hydroxylated monoclinic HfO2(-111), with 2.3 terminal OH and 2.3 bridging OH per nm², surface Hf atom (bonded to 6 O and H; 1.6 Å below the adsorbate-free surface's top heavy atom; one of 2 alike) beside intact adsorbed SiH3(NiPr2), coverage 0.76 per nm² | HSE06 ΔSCF on r²SCAN+rVV10 geometries (remark: its lab check passed, but had no case like this; its calibration, in a metal, may not carry over; less sure for a transition metal in a compound) | Hf 4f7/2 binding energy (referenced to the vacuum level of the adsorbate-free surface, calibrated to one measured line): 21.37 eV